1. LaZrPd2, (110) thin film, ~7 Å thick, indexed on the ordered crystal's axes, outermost La replaced by Sc: GGA-PBEsol mean NN distance 2.792 Å, thickness excluding van der Waals radii 4.638 Å, minimum distance d_min from a substitution site to any atom in the rest of the slab 3.146 Å
2. AgNbSe3 [Cmcm, no. 63], (100) face, film thickness 5.2 Å: r²SCAN mean NN distance 2.534 Å, geometric slab thickness excluding atomic radii 3.978 Å, minimum atomic pair distance r_min 2.403 Å
3. Hf2Ni3CuAl2 [P3m1, no. 156], (11-20) face, film thickness 6.1 Å: r²SCAN mean NN distance 2.460 Å, geometric slab thickness excluding atomic radii 4.271 Å, minimum atomic pair distance r_min 2.358 Å
4. IrCu2 [P-3m1], (0001) surface, 12.6 Å film: r²SCAN mean NN distance 2.583 Å, geometric slab thickness excluding atomic radii 10.57 Å, minimum atomic pair distance r_min 2.504 Å